HSE06 on r2SCAN geometries gives an O atom (bonded to 3 In and 1 Ga at 1.91 to 2.30 Å) in amorphous In-Ga oxide (In:Ga = 2:1) (defect-free, quenched sample 6) (remark: such values missed their lab check; a learned potential made the glass) an oxygen-17 quadrupolar coupling C_Q of -2.32 MHz.
r2SCAN predicts that an O atom (bonded to 2 In and 2 Ga; 3.94 Å from the defect) at an O vacancy (charge +2; the missing O was bonded to 3 Ga; nearest metals Ga at 2.1 Å, Ga at 2.3 Å, Ga at 2.7 Å, Ga at 2.7 Å and Ga at 3.8 Å) in a-InGaO (In:Ga = 1:5) (remark: such values missed their lab check; a learned potential made the glass) has an oxygen-17 quadrupolar coupling C_Q of 2.70 MHz and an EFG asymmetry parameter η of 0.42.
HSE06 on r2SCAN geometries predicts that an O atom (bonded to 1 In, 2 Ga and 1 Zn at 1.86 to 2.33 Å) in amorphous multicomponent oxide with In, Ga and Zn cations in a mole ratio of 2:3:1 (defect-free, melt-quenched sample 7) (remark: such values missed their lab check; a learned potential made the glass) has an oxygen-17 quadrupolar coupling C_Q of -3.14 MHz.
r2SCAN gives an O atom (bonded to 1 In and 3 Zn at 1.93 to 2.14 Å) in amorphous In-Zn oxide (In:Zn = 2:1) (defect-free, quenched sample 8) (remark: such values missed their lab check; a learned potential made the glass) an oxygen-17 quadrupolar coupling C_Q of 2.19 MHz and an EFG asymmetry parameter η of 0.41.